Compound, Symmetry, Theory, Remark, Energy of mixing from Ti2Ge and Ti2Pb in the P63/mmc structure [meV/atom]
orthorhombic Ti8PbGe3, Imm2, r2SCAN+SOC, doubtful: it includes the strain energy of another functional's geometry, 22.20